First-principles data

triclinic AgSr2F7 [P-1] by r2SCAN+rVV10 => average volume per atom 14.1 Å3/atom